1. CuAl2 in I4/mcm, #140, Ar on Al's site near Al on Cu's site: LAK + defect scattering theory (remark: not checked against measurements) Δρ0,avg/c in the dilute limit 13.7 μΩ cm per at.%
2. CoSi2 in Fm-3m, added Ir atom, having taken the site of one Co, which it pushed off: LAK + defect scattering theory (remark: not checked against measurements; less reliable, as a host atom has left its site) specific residual resistivity (dilute limit) 7.87 μΩ cm per at.%
3. CoSi in P213, #198, additional atom of phosphorus, having replaced one Si by kick-out, that Si pushed off its site: LAK + defect scattering theory (remark: not checked against measurements; only the initial slope, as a whole at.% may add far less; may not be converged with the cell's size; less reliable, as a host atom has left its site) specific residual resistivity (dilute limit) 3880 μΩ cm per at.%
4. Pt2Al3 in P-3m1, #164, O at a vacancy of Pt near Pt on Al's site, single substitution at one Al site, Wyckoff 2d: r²SCAN + defect scattering theory (remark: not checked against measurements) Δρ0,avg/c in the dilute limit 38.2 μΩ cm per at.%, specific residual resistivity along the a axis (dilute limit) 28.0 μΩ cm per at.%, dilute-limit defect resistivity per at.% for current along c 58.4 μΩ cm per at.%